First-principles data

crystal & case & method & remark & mean ΔE_r per molecule [eV] & re-adsorption reaction energy of the least strongly bound molecule [eV] \\
\hline
bare Ru(0001) & full inhibitor layer of hexanethiol (bound by HexSH → C6H13S* + ½ H2), 1.57 nm² cell, 5.7 molecules per nm² & r2SCAN+rVV10 & this method missed its lab check on layers' densities and losses & -2.60 & -2.35 \\
bare Cu(111) & full inhibitor layer of chlorotrimethylsilane (bound by SiMe3Cl → SiC3H9* + Cl*), 1.48 nm² cell, 2.0 molecules per nm² & optB88-vdW//r2SCAN+rVV10 & r2SCAN+rVV10 missed its lab check on layers' densities and losses; this layer may not form & -0.73 & -0.89 \\